HSE12s gives MgCd$_{2}$ZnSO$_{3}$ in No. 6 a calculated smallest valence-to-conduction band gap at the same k-point of 1.886 eV.